Calculated properties

DFT (PBEsol) run on stannite-type Cu2HgSnS4, Hg-site Zn, 1 out of 4 finished: energy of substitution = -1.1 eV
DFT (PBEsol) run on GeGa4Se7 (space group Pc, monoclinic), Se-site Sb (site 2 of 7), 1 out of 28 (remark: doubtful: the moment doesn't fit the electron count, so bands are partly filled on this k-mesh) finished: net spin magnetic moment per cell = 0.749 Bohr magnetons, maximum local spin moment = 0.143 Bohr magnetons